{"formula": "Mn2Si", "sg": "F-43m", "xc": "r²SCAN", "volume [Å3/atom]": 15}
{"formula": "Ta19Ir18Cu3", "sg": "P4/mmm", "xc": "r²SCAN", "volume [Å3/atom]": 16}
{"formula": "UReO6", "sg": "R-3", "xc": "r2SCAN+rVV10", "volume [Å3/atom]": 14}
{"formula": "Ba7Ti6Si(BO3)14", "sg": "R-3c", "xc": "r2SCAN+rVV10", "volume [Å3/atom]": 12}
{"formula": "Mn2HfSe4", "sg": "P2/m", "xc": "r2SCAN+rVV10", "volume [Å3/atom]": 22}
{"formula": "Bi2TiO5", "sg": "P4mm", "xc": "optB86b-vdW", "volume [Å3/atom]": 16}
{"formula": "Cu2Zn2O3", "sg": "Amm2", "case": "no spin", "xc": "r2SCAN+U", "volume [Å3/atom]": 12}
{"formula": "Y2FeS5", "sg": "P21/c", "xc": "HSE06+D3", "volume [Å3/atom]": 20}
{"formula": "Hf2V", "sg": "P-3m1", "xc": "r2SCAN+D4", "volume [Å3/atom]": 20}
{"formula": "Fe5Si", "sg": "P63/mmc", "xc": "r²SCAN", "volume [Å3/atom]": 12}
{"formula": "SbAs", "sg": "R-3m", "xc": "r2SCAN+rVV10", "volume [Å3/atom]": 26}
{"formula": "YRh3In2", "sg": "P-3m1", "xc": "r²SCAN", "volume [Å3/atom]": 17}